Computed values

Zr2CoP (0 1 0) (P2_1/m, No. 11), 7.3 Å film by PBEsol (remark: doubtful: it includes the strain energy of another functional's geometry) → surface energy σ 2.17 J m⁻²
rocksalt PbTe (0 0 1), 9.7 Å film by PBEsol → surface energy σ 0.27 J m⁻²
chalcopyrite CuGaS2 (I-42d), (110) surface, 7.6 Å film by PET-MAD-S 1.6+D3(BJ) (machine-learned potential) → surface energy σ 0.73 J m⁻²
InGaPSb (R3m), (11-20) surface, 8.4 Å film by PBEsol → surface energy σ 0.32 J m⁻²